Calculated properties

r²SCAN+U run on tetragonal Cu₂MnSiO₄ [I4̄2m, #121] finished: incompressibility = 130 GPa
PBEsol+DMFT at 600 K with U = 3.3 eV run on cubic perovskite SrTcO₃, u: 3.3, double counting: following, bands: pbesol, kelvin: 600 finished: smaller of the magnetic-ion shares of the valence and conduction band edge states in DMFT, taken as 0 when no gap exists or a wide band sets it = 70 %
r2SCAN run on orthorhombic TiRu₃B₂ [Amm2, #38], no spin finished: D_calc = 9.15 g/cm³, cohesive energy of the solid = 6.45 eV atom⁻¹, N(EF) = 0.591 per eV per atom
r2SCAN run on rhombohedral Ti₄FeNi₃Pb₃Bi [R3m, #160] finished: heat of formation = -0.2 eV atom⁻¹
r²SCAN+rVV10 run on monoclinic AuZn₂Bi [P2₁/m, #11] finished: volume = 20 Å³/atom
r2SCAN run on tetragonal Zr₂TiBi [I4/mcm, #140] finished: G-modulus = 49 GPa, modulus of elasticity = 125 GPa
r2SCAN run on Mn4Pt2Zn2C [P4/mmm] finished: volume = 14 Å³/atom
r²SCAN+U run on tetragonal Ru₂VO₆ [P4₂/mnm, #136] finished: volume = 10 Å³/atom
r2SCAN run on monoclinic ScMn₃Si [Pm, #6] finished: heat of formation = -0.4 eV atom⁻¹
r²SCAN+U run on rhombohedral MnV₄O₅ [R3̄m, #166] finished: computed smallest direct gap = 2.21 eV
r2SCAN run on chalcopyrite InAlAs₂ finished: net magnetization = 0.0 μB/atom
r2SCAN run on Fe2B3 [Cmcm] finished: incompressibility = 220 GPa
r2SCAN run on orthorhombic YCuZrS₄ [Imma, #74] finished: D_calc = 4.06 g/cm³, energy above the lowest-energy combination of other phases = 8 meV per atom, cohesive energy of the solid = 5.33 eV atom⁻¹
r²SCAN+U run on monoclinic AgCo(SeO₃)₂ [P2₁/c, #14] finished: volume = 13 Å³/atom
r²SCAN+rVV10 run on monoclinic HfSbSiSe₆ [Cm, #8] finished: heat of formation = -0.7 eV atom⁻¹
r2SCAN run on SbO2 [Cc] finished: net magnetization = 0.0 μB/atom
r²SCAN+rVV10 run on orthorhombic ReBr₂Cl₂ [Cmmm, #65] finished: volume = 25 Å³/atom
r2SCAN run on Ba2MoN2 [P-1] finished: D_calc = 5.47 g/cm³, cohesive energy of the solid = 4.61 eV atom⁻¹
r²SCAN+rVV10 run on Sc2O2(SeO3) [P21/c], no spin finished: D_calc = 3.52 g/cm³, cohesive energy of the solid = 5.85 eV atom⁻¹
r2SCAN run on Cr5Si3 [I4/mcm], (101) surface finished: surface energy per unit area = 1.9 J m-2
r²SCAN+rVV10 run on monoclinic Cs₂CuGaAt₆ [Cm, #8] finished: D_calc = 6.30 g/cm³, energy above the lowest-energy combination of other phases = 27 meV per atom
r²SCAN+U run on Au2RuO6 [P-1] finished: D_calc = 6.67 g/cm³, energy above the lowest-energy combination of other phases = 183 meV per atom, N(EF) = 0.29 per eV per atom
r²SCAN+rVV10 run on triclinic B₃₄O₉S₂₈ [P1, #1] finished: incompressibility = 47 GPa
r2SCAN run on orthorhombic V₇Tc₇Ni₃Al₄B₁₄ (001) surface [Amm2, #38], no spin finished: surface energy per unit area = 2.4 J m-2